r²SCAN on rescaled PBEsol geometries predicts that cleavage fracture along a (0001) sheet of He_i defects in cobalt (Co) [P6_3/mmc] (1 He per 4 primitive in-plane unit cells (planar density 4.78 × 10¹⁴ cm⁻²), electrically neutral cell, fracture plane between layers initially 1.98 Å apart) (remark: not checked against measurements) has a change in the relaxed work of separation per He atom (its segregation energy from the crystal to the new surface, negative if it embrittles) of -4.76 eV, a relative change in the relaxed work of separation (from the pure crystal's) of -82.5 % and a relaxed work of separation (both faces together) of 0.769 J/m².